Calculated properties

MgZnTeS (R3m, #160) by r²SCAN+rVV10 => average volume per atom 25 Å³/atom
LiHgVO₄ (P-42₁m, #113) by r²SCAN+U => bulk elastic modulus 63 GPa
VOs (Pm-3m, #221) by DFT (r2SCAN) => formation energy -0.3 eV atom⁻¹
BaHg₂O₃ (Immm, #71) by DFT (r2SCAN) => formation energy -1.1 eV atom⁻¹
Bi₃TaO₇ (P-1, #2), (122) face by r²SCAN+rVV10 => E_surf 0.8 J/m^2
Fe3AlSi2 (P-3m1) by DFT (r2SCAN) => average volume per atom 10 Å³/atom
sodium metathioborate (R-3c, #167) by DFT (r2SCAN) => D_calc 1.99 g/cc, E_hull (compound itself excluded from the hull) 3 meV per atom, cohesive energy 4.20 eV atom⁻¹
Ga2AlTe3 (C2/m) by DFT (r2SCAN) => average volume per atom 32 Å³/atom
orthorhombic dichromium boride by DFT (PBEsol) => D_calc 6.96 g/cc, E_hull (compound itself excluded from the hull) -7 meV per atom, N(EF) 0.93 per eV per atom; vs observed: density 6.53 g/cm³ (orthorhombic, calculated from lattice constants)
Hg₃ZrS₂Cl₆ (P2₁/c, #14), wavelength: 266, thickness: 1000, diameter: 30, bias: 2, gap: HSE06, bands: hse06 by a photodiode's simulation (drift-diffusion, with HSE06's gap and carriers and r²SCAN+rVV10's spectrum) => photodiode 3 dB bandwidth 0.77 GHz, QE (λ = 266 nm) 100 %, bandwidth-efficiency product 0.77 GHz, saturation photocurrent density 107.4 A/cm²
Mo2Si (I4/mcm), (332) surface by DFT (r2SCAN) => vacuum work function 4.4 eV
BiMnO(AsO₄) (P-1, #2), (100) face by r²SCAN+U => E_surf 0.5 J/m^2